Simulation summary

According to PET-MAD-S 1.6+D3(BJ) (machine-learned potential), AgF8Sr2Y [I4/mmm] has a bulk elastic modulus of 81 GPa.
According to rVV10, Sn2Pt2S6TeSe [Cm] has a bulk elastic modulus of 42 GPa.
At the PET-OMat-S+D3(BJ) (machine-learned potential) level, Cu2TeI6 [R-3] shows a bulk elastic modulus of 18 GPa.
According to PBEsol, AgTeTl [P-6m2] has a bulk elastic modulus of 36 GPa.
At the PBEsol level, BeCd3S2Te2 [Cm] shows a bulk elastic modulus of 53 GPa.
At the PET-MAD-S 1.6+D3(BJ) (machine-learned potential) level, AlH3Na3Sb3Sc2 [R3] (remark: doubtful: the cell is unstable against strain in DFT) shows a bulk elastic modulus of 40 GPa.
At the PET-OMAD-S (machine-learned potential) level, AgGa3As2Se2 [P-4m2] shows a bulk elastic modulus of 61 GPa.
According to MACE-MPA-0 (machine-learned potential), Bi3CuO6 [P2/m] has a bulk elastic modulus of 82 GPa.
According to PBEsol, Sr2B2S5 [P1] has a bulk elastic modulus of 25 GPa.
At the HSE06 level, Sr3Ga2SnPb [Imm2] shows a bulk elastic modulus of 37 GPa.
According to PBEsol, LaZr3 [Pmm2] has a bulk elastic modulus of 62 GPa.
According to MACE-MPA-0+D3(BJ) (machine-learned potential), CsRb3AuICl2 [Pm] has a bulk elastic modulus of 14 GPa.
At the PBEsol level, Al2La2S3Se [Pm] shows a bulk elastic modulus of 69 GPa.
At the LDA level, Pb2CdS3 [P-3m1] shows a bulk elastic modulus of 73 GPa.
According to PET-OMat-S+D3(BJ) (machine-learned potential), HgMgS2 [Pmc21] has a bulk elastic modulus of 58 GPa.
According to PET-OMAD-S (machine-learned potential), RhPt2 [P-3m1] has a bulk elastic modulus of 268 GPa.
At the PET-MAD-S 1.6 (machine-learned potential) level, Ag2Pd3Pt3 [C2/m] shows a bulk elastic modulus of 175 GPa.
At the PET-OMat-S (machine-learned potential) level, AlAs3Ga3Sb [Pm] shows a bulk elastic modulus of 54 GPa.
At the PET-OMat-S (machine-learned potential) level, Al3CuPd2 [P4/mmm] shows a bulk elastic modulus of 136 GPa.
At the MACE-MPA-0 (machine-learned potential) level, MoTa3W2 [Cmm2] shows a bulk elastic modulus of 279 GPa.
According to PET-MAD-S 1.6 (machine-learned potential), Au2GaIn3Ti2 [Fmmm] has a bulk elastic modulus of 94 GPa.
At the MACE-MPA-0 (machine-learned potential) level, HfReTi2 [Immm] shows a bulk elastic modulus of 160 GPa.
At the PBEsol level, zinc gallate [Imma] shows a bulk elastic modulus of 195 GPa. In experiments on ZnGa2O4 (spinel, Fd-3m), the bulk modulus is 233 GPa.
According to PET-OMat-S (machine-learned potential), AlAuSr2 [R3m] has a bulk elastic modulus of 19 GPa.
At the PBEsol level, GeLi2PbS3Se [Cm] shows a bulk elastic modulus of 42 GPa.
At the PBEsol level, CaP4Pd2 [I4/mmm] shows a bulk elastic modulus of 108 GPa.
According to PBEsol, TiSi3C4 [Amm2] has a bulk elastic modulus of 203 GPa.
At the PBEsol level, TaNbB4 [Pmmm] (1 + 1 superlattice) shows a bulk elastic modulus of 311 GPa.
At the MACE-MPA-0 (machine-learned potential) level, AgCuN2O2Si2 [Pm] shows a bulk elastic modulus of 128 GPa.
At the PET-MAD-S 1.6 (machine-learned potential) level, As4Ga4HgSe [R3m] shows a bulk elastic modulus of 60 GPa.
At the MACE-MPA-0 (machine-learned potential) level, CdTe7Zn6 [R3m] shows a bulk elastic modulus of 44 GPa.
According to PBEsol, As3Cl2ISr6 [C2/m] has a bulk elastic modulus of 30 GPa.